[r²SCAN] L12 triiron aluminide: mean density of states in a window of roughly ±0.4 eV centred on E_F = 0.449 states/eV per atom, spin polarization P close to the Fermi level = -46.02 %, VRH shear modulus G = 45.95 GPa, Young's modulus E in the Hill approximation = 126.4 GPa, elastic constant C11 = 173.6 GPa, elastic constant C12 = 167.6 GPa; vs measured: Fe3Al (D03, Fm-3m): Young's modulus 141 GPa (298 K)